r2SCAN+rVV10 predicts that a freestanding (-111)-oriented monoclinic ZrO2 (P21/c) thin film with a thickness of 5 cation layers (biaxially strained by +1.5%, no adsorbates) (remark: not checked against measurements) has a surface energy (mean of both faces, relative to the equally strained crystal) of 1.41 J m-2, an energy relative to the unstrained bulk monoclinic (P21/c) phase of 421.0 meV per cation, an energy of the corresponding bulk at the same strain with respect to unstrained monoclinic (P21/c) bulk of 18.4 meV per cation and an absolute value of the vacuum-level discontinuity across the film of 0.00 eV.
one-shot HSE06 on r2SCAN+rVV10 orbitals and geometries predicts that a vacuum-separated Hf0.5Zr0.5O2 (001) slab containing 6 cation planes and constructed from the tetragonal structure (space group P42/nmc) (hkl for a 3.6 × 3.6 × 5.2 Å cell, Hf/Zr planes alternating, +1 O (peroxide) per face per 26 Å²) (remark: not checked against measurements) has a surface energy (mean of both faces, relative to the crystal and free O2 at 0 K) of 1.45 J m-2, an energy above the monoclinic bulk (space group P21/c), with O2 referenced to the free molecule at 0 K of 512.5 meV per cation, an E(parent bulk) − E(monoclinic P21/c bulk) of 125.5 meV per cation, an E_ads per O bound as peroxide (vs. bare film + O2, negative if favorable) of 0.246 eV and an ionization energy shift with respect to the bare film (referenced to the bulk band edge, average of both faces) of -0.01 eV.